Calculated properties

When the gas-phase dissociation FeCl(CO)4 → FeCl(CO)3 + CO is calculated with ωB97M-V//ωB97X-D3(BJ) (remark: not checked against measurements; a ground state's spin is unsure), the BDE at 0 K is 0.86 eV. When the reaction O-H* + MoOF4 → O-MoOF3* + HF at a full inhibitor layer of (dimethylamino)trimethylsilane (bound by SiMe3(NMe2) + H* → SiC3H9* + C2H7N; 2.7 per nm²) on amorphous Al2O3 with 7.2 OH per nm² (1.11 nm² cell) is calculated with r2SCAN+rVV10 (remark: one patch of a glass that a learned potential made; the slab has a lower form), the atoms-in-molecules (AIM) charge of the reacting O atom at the transition state is -1.29 e, the atoms-in-molecules (AIM) charge of the reacting H atom at the transition state is 0.67 e, the atoms-in-molecules (AIM) charge of the reacting Mo atom at the transition state is 2.98 e and the atoms-in-molecules (AIM) charge of the reacting F atom at the transition state is -0.76 e.